DFT results

| crystal | system | theory | remark | result |
|---|---|---|---|---|
| amorphous Ga-Zn oxide (Ga:Zn = 2:1) | Ga atom (bonded to 4 O; 3.49 Å from the defect) at an O vacancy (charge +2; the missing O was bonded to 2 Ga and 1 Zn; nearest metals Zn at 2.2 Å, Ga at 2.7 Å, Ga at 3.3 Å, Ga at 3.5 Å and Zn at 3.5 Å) | HSE06 on r²SCAN geometries | such values missed their lab check; a learned potential made the glass; the sign means little, as η is near 1 | ⁷¹Ga NMR quadrupolar coupling parameter C_Q 15.2 MHz |
| a-In–Ga–Zn–O with cation ratio In:Ga:Zn = 3:2:1 | Ga atom (bonded to 4 O; 3.56 Å from the defect) at an O vacancy (charge +2; the missing O was bonded to 1 In, 1 Ga and 1 Zn; nearest metals Ga at 2.2 Å, In at 2.5 Å, Zn at 2.6 Å, In at 3.1 Å and Ga at 3.5 Å) | HSE06 on r²SCAN geometries | such values missed their lab check; a learned potential made the glass; the sign means little, as η is near 1 | ⁷¹Ga NMR quadrupolar coupling parameter C_Q 21.5 MHz |
| amorphous InGaO_x (In/Ga = 1/5) | Ga atom (bonded to 4 O; to 5 O without the defect; 3.85 Å from the defect) at an O vacancy holding one H (charge -1; as H on metal; the missing O was bonded to 3 Ga; nearest metals Ga at 2.0 Å, Ga at 2.2 Å, Ga at 2.2 Å, Ga at 3.4 Å and In at 3.5 Å) | HSE06 on r²SCAN geometries | such values missed their lab check; a learned potential made the glass; it may ionize in a larger cell; metals trap two of the electrons, and in HSE06 such forms are almost never as stable as charge +1 | ⁷¹Ga NMR quadrupolar coupling parameter C_Q 30.6 MHz |
| amorphous In-Ga-Zn oxide (In:Ga:Zn = 1:4:1) | Ga atom (bonded to 4 O; 3.78 Å from the defect) at an O vacancy (charge 0; the missing O was bonded to 2 Ga and 1 Zn; nearest metals Zn at 1.3 Å, Ga at 1.5 Å, Ga at 2.9 Å, Ga at 3.2 Å and Ga at 3.3 Å) | r2SCAN | such values missed their lab check; a learned potential made the glass | ⁷¹Ga NMR quadrupolar coupling parameter C_Q 20.9 MHz; EFG tensor asymmetry 0.45 |
| a-In–Ga–Zn–O with cation ratio In:Ga:Zn = 4:2:3 | Ga atom (neighbours O at 1.82, 1.86 and 1.93 Å; H at 1.56 Å; nearest metal Zn at 2.84 Å; 1.56 Å from the defect) at an O vacancy holding one H (charge -1; as H on metal; the missing O was bonded to 1 In, 1 Ga and 1 Zn; nearest metals Ga at 1.8 Å, Zn at 2.5 Å, In at 2.6 Å, Zn at 3.0 Å and In at 3.5 Å) | r2SCAN | such values missed their lab check; a learned potential made the glass; it may ionize in a larger cell; metals trap two of the electrons, and in HSE06 such forms are almost never as stable as charge +1; the sign means little, as η is near 1 | ⁷¹Ga NMR quadrupolar coupling parameter C_Q 27.3 MHz; EFG tensor asymmetry 0.92 |
| non-crystalline Ga2O3 | Ga atom (bonded to 4 O; 3.50 Å from the defect) at interstitial H (charge -1; as H on metal; nearest metals Ga at 1.5 Å, Ga at 2.5 Å, Ga at 2.8 Å, Ga at 3.2 Å and Ga at 3.4 Å) | HSE06 on r²SCAN geometries | such values missed their lab check; a learned potential made the glass; usually not the lowest form at this charge | ⁷¹Ga NMR quadrupolar coupling parameter C_Q 12.9 MHz |
| amorphous GaZnO_x (Ga/Zn = 5/1) | Ga atom (bonded to 4 O and 1 H; to 4 O without the defect; 1.81 Å from the defect) at interstitial H (charge -1; as H on metal; nearest metals Ga at 1.7 Å, Ga at 1.8 Å, Ga at 2.8 Å, Ga at 3.0 Å and Ga at 3.6 Å) | LAK on r²SCAN geometries | such values missed their lab check; a learned potential made the glass; usually not the lowest form at this charge; includes a lasting rearrangement of the glass; the sign means little, as η is near 1 | ⁷¹Ga NMR quadrupolar coupling parameter C_Q 14.8 MHz |
| a-In–Ga–Zn–O with cation ratio In:Ga:Zn = 1:2:1 | Ga atom (bonded to 4 O; 3.07 Å from the defect) at an O vacancy (charge 0; the missing O was bonded to 1 In, 1 Ga and 1 Zn; nearest metals Ga at 1.7 Å, Zn at 1.7 Å, In at 2.9 Å, Ga at 3.1 Å and Ga at 3.2 Å) | LAK on r²SCAN geometries | such values missed their lab check; a learned potential made the glass; includes a lasting rearrangement of the glass; the sign means little, as η is near 1 | ⁷¹Ga NMR quadrupolar coupling parameter C_Q 13.0 MHz |